{"formula": "gas-phase dissociative ionization e⁻ + GeMe3(CF3) → GeMe2(CF3) + CH3⁺ + 2 e⁻", "xc": "ωB97M-V//ωB97X-D3(BJ)", "remark": "not checked against measurements", "thermochemical threshold energy at 0 K [eV]": 13.22}